Simulation summary

reaction CO2* → CO* + O* on Si-terminated CoSi2(111) precovered with 3.6 CO per nm², 1.12 nm² cell / r²SCAN+rVV10//rev-vdW-DF2 (remark: the same calculation in rev-vdW-DF2 missed its lab check on clean surfaces' barriers) / forward barrier E_a,fwd, referenced to the adsorbed reactant 0.98 eV / activation barrier for the back reaction starting from separately adsorbed products 0.33 eV / transition-state destabilisation relative to the clean surface, both energies referenced to the gas (positive = less stable) -0.21 eV
gaseous Te(OH), name: hydroxotellurium / PBE0-D3(BJ)//ωB97X-D3(BJ) (remark: not checked against measurements) / VIE 8.66 eV / adiabatic IP 8.58 eV / vertical EA 1.61 eV / adiabatic electron affinity (EA_a) 1.75 eV / vertical detachment energy of the anion 1.81 eV
single Pd atom on freestanding monolayer h-BN with one B vacancy, where it lands / r²SCAN+rVV10 (remark: this method missed its lab check) / distance from the sheet's mid-plane 1.30 Å
H-terminated 4H-SiC(11-20), neutral N atom on C's site, 1.07 nm² cell / r²SCAN+rVV10 / average N–host bond length in the topmost atomic layer 1.88 Å / average bond distance ⟨r⟩ to the surrounding host atoms for N in the third atomic plane 1.91 Å / mean length of the N atom's bonds to the host (in the fourth atomic layer) 1.92 Å / mean length of the N atom's bonds to the host (in the fifth atomic layer) 1.92 Å / mean length of the N atom's bonds to the host (in the top atomic layer, without that site's H) 1.76 Å
(2×1)-reconstructed Ge(100) surface with each dimer capped by one OH and one H and all OH on the same side of the row, band of the rock of CH2 bonded to C and N (mixed with the rock of CH3 bonded to C; rock of CH3 bonded to N; the higher in wavenumber of 2 such; 2 modes per cell) at the reacting site after the step O-H* + Hf(NEtMe)4 → O-Hf(NEtMe)3* + HNEtMe, 1.3 nm² cell / r²SCAN+rVV10 (remark: the product may have lower forms) / intensity-weighted centroid of the harmonic frequencies 1162 cm⁻¹
beta-Si3N4, point defect Ge_Si, charge -2, atom: Ge with 3 N at 1.94 to 2.01 Å, part of the defect / PBEsol ΔSCF on r²SCAN geometries (remark: such values missed their lab check) / Ge 2p XPS chemical shift vs. Ge on the Si site (q = 0) -2.66 eV
low-density a-InGaZnO4 model with ρ = 5.24 g·cm⁻³, O atom (bonded to 1 In, 1 Ga and 1 Zn; 2.47 Å from the defect) at interstitial H (charge +1; as a hydroxyl; nearest metals Ga at 2.4 Å, In at 2.6 Å, Zn at 3.2 Å, Zn at 3.4 Å and Ga at 3.8 Å) / r2SCAN (remark: not checked against measurements; a learned potential made the glass; the structure isn't a minimum in HSE06; without the cell's charged background, about 0.2 eV higher per unit of positive charge; with the core hole its sign may differ) / initial-state O 1s core-level binding energy shift relative to the O average in the defect-free film -0.07 eV / initial-state contribution to the O 1s binding energy shift, referenced to the same atom with no defect present 0.00 eV
amorphous In-Ga-Zn oxide (In:Ga:Zn = 3:1:1), O atom (bonded to 3 In and 1 Zn; 3.17 Å from the defect) at an O vacancy holding two H (charge 0; as two H on metals; the missing O was bonded to 1 In and 3 Zn; nearest metals Zn at 1.9 Å, Zn at 2.1 Å, In at 2.1 Å, Zn at 2.8 Å and Zn at 3.3 Å) / LAK on r²SCAN geometries (remark: such values missed their lab check; a learned potential made the glass) / ¹⁷O QCC (C_Q) 2.45 MHz